DFT results

Calculations on a Sc_Ba center in hexagonal barium nickel trioxide [P6_3mc] (1 of 6 replaced) with DFT (PBEsol) yield a substitution energy of 0.61 eV.
Calculations on monoclinic Sr2SO5 [C2] with MS1 yield a mean electron mass of 1.44 electron masses.
Calculations on a Pt_Ni center in cubic Ni3Ga7 [Im-3m] (1 of 12 replaced) with DFT-LDA (remark: doubtful: it includes the strain energy of another functional's geometry) yield a substitution energy of -0.43 eV.
Calculations on a neutral N_i center in tetragonal CoAl2 [P4/mmm] (24-atom host supercell) with r2SCAN+rVV10 yield a density of states within about 0.4 eV of the Fermi level of 0.328 states/eV per atom.